Ni3Al (space group Pm-3m), randomly placed interstitial O atoms, 12.0 per 100 lattice sites, begun with parallel moments, atoms at rest, averaged over directions, two spin channels in parallel by PBEsol + Kubo-Greenwood (remark: not checked against measurements; spin mixing could raise it; any ferromagnetism of this host is weak, and may not be real) => ρ_res 145 uOhm cm, residual resistivity per unit defect concentration 12 μΩ cm per % of sites
WCl5 adsorbed on bare TiN(111), ending in Ti, coverage 1.08 per nm², reacted: split into W (on Ti) and 5 × Cl (on Ti), 5 W-Cl bonds opened by rev-vdW-DF2 (remark: the same calculation in r2SCAN+rVV10 missed its lab check; other products may be lower) => energy of reactive adsorption from the gas phase, negative for exothermic adsorption -11.36 eV
one Hf atom on suspended single-layer 1H-MoSe2 with one O substituting for Se on the upper side, at the highest point of the minimum-energy path through the sheet by r2SCAN+rVV10 (remark: the highest hop lies on one face, not in the crossing) => deformation energy, E_def, of the 2D sheet 3.48 eV
gaseous Te(NH2)(NEt2), name: amido(diethylamido)tellurium by PBE0-D3(BJ)//ωB97X-D3(BJ) (remark: not checked against measurements) => vertical ionization energy 7.76 eV, adiabatic EA 0.43 eV, vertical detachment energy (VDE) of the anion 1.68 eV
vacancy on a Mo site near the interface of amorphous HfO2 on monolayer MoS2, 3.0 Å into the monolayer MoS2 from interface 1, at a site bonded to 6 S, Fermi level at the VBM of monolayer MoS2, against bcc Mo by HSE06+D3(BJ) (remark: one site in one model; the carrier is trapped on other atoms nearby; not converged with the cell's size; a hybrid's energy for a metal is a doubtful reference; not checked against measurements) => formation energy of the defect with charge q = -2 10.32 eV, formation energy of the defect with charge q = -3 12.46 eV
protolytic elimination of HBr from SiBr4 + PH3 to form PH2SiBr3 in the gas phase by transition-state theory with Eckart tunneling on ωB97M-V//ωB97X-D3(BJ) (remark: this method missed its lab check on rates) => log10 rate constant (cm3 molecule-1 s-1, 100 °C, high-P limit) -35.1, log10 rate constant (cm3 molecule-1 s-1, 200 °C, high-P limit) -30.5, log10 rate constant (cm3 molecule-1 s-1, 300 °C, high-P limit) -27.5, log10 rate constant (cm3 molecule-1 s-1, 400 °C, high-P limit) -25.3
wurtzite AlN (space group P63mc), complex formed by a H interstitial defect and Ti replacing Al, charge -2, spin 1, about Cs symmetry, nucleus: N with 3 Al at 1.81 to 1.84 Å and 1 Ti at 2.19 Å, 2.19 Å from the atom with the most spin by HSE06 hybrid DFT => ¹⁴N isotropic hyperfine coupling constant -2.20 MHz, dipolar hyperfine coupling T of ¹⁴N (A∥ = A_iso + 2T) -0.48 MHz, CQ(¹⁴N) -0.29 MHz, electric field gradient asymmetry parameter 0.86, local spin population from Voronoi analysis 0.048 electrons, s-orbital spin population in the atom's PAW sphere -0.002 electrons
otherwise bare Ge(001)-(2×1), reaction SbH2* → SbH* + H* (decomposition of an adsorbed fragment; the group's H moves to a surface Ge atom that is two bonds from its site, and its Sb atom bonds to a surface Ge atom that is two bonds from its site) at the two atoms of one dimer (Ge-SbH2 and Ge-H), 2.56 nm² supercell by RPBE//r2SCAN+rVV10 (remark: not checked against measurements) => E_rxn -0.12 eV, ΔEr (product at best site found) -0.50 eV
SiO2 on the (0001) and (000-1) surfaces of 4H-SiC, Si atom (bonded to 1 O at 1.66 Å and 2 C at 1.88 Å; 1.8 Å from the defect's centre; 0.9 Å into the 4H-SiC from the interface at the Si face (0001) of 4H-SiC) at a C vacancy (charge 0; 1.3 Å into the 4H-SiC from the interface at the Si face (0001) of 4H-SiC) in a stack by PBEsol ΔSCF on HSE06 geometries (remark: atoms' shifts narrowly missed their lab check; one small model of the interface; atoms move off their sites; the frozen core made Si's shifts 12% too large in test molecules) => ΔEB(Si 2p) relative to the same atom in the defect-free system -0.22 eV, Si 2p core-level shift in the initial-state approximation, with respect to the same atom in the absence of the defect 0.26 eV, final-state term of ΔEB(Si 2p) relative to the same atom in the defect-free model -0.48 eV
perovskite BaZrO3 with 1 Al for Zr and 1 Ta for Zr in 8 formula units, lowest arrangement found, stress-free, space group P4/m, pseudocubic axes a ≤ b ≤ c, single domain at 0 K and fixed strain by DFT-LDA (remark: the same calculation in r2SCAN+rVV10 missed its lab check; its symmetry isn't settled) => Tr(ε_static)/3 57.6, a-axis static dielectric constant 57.5, static relative permittivity along the b axis 57.5, static relative permittivity along the c axis 57.8
anatase TiO2 with 1 Ga for Ti and 1 V for Ti in 16 formula units, lowest arrangement found, stress-free, space group P1, the ideal anatase cell's axes a ≤ b, single domain at 0 K and fixed strain by DFT-LDA (remark: the same calculation in r2SCAN+rVV10 missed its lab check; seems to include a switch that may be irreversible; the cell is polar, so this may be a frozen ferroelectric's response) => dielectric constant along a between fields of ±1 MV/cm 84.8, electric-field-induced polarisation at 1 MV/cm along the stiffer of the ±a directions 4.46 μC cm⁻², dielectric energy density under 1 MV/cm applied in the less polarizable sense along a 2.18 J/cm³, electric-field-induced polarisation at 1 MV/cm along the softer of the ±a directions 10.39 μC cm⁻², Wst (1 MV/cm, E ∥ a, softer sense) 2.66 J/cm³
the reaction MoOCl3* → MoOCl2* + Cl* on Mo(110) precovered with 10.7 NH per nm², 1.12 nm² cell by RPBE//rev-vdW-DF2 (remark: the layer rearranges into a higher form than its reference, and a lower one may exist; it may split as it lands) => reaction barrier measured from the adsorbed reactant 0.27 eV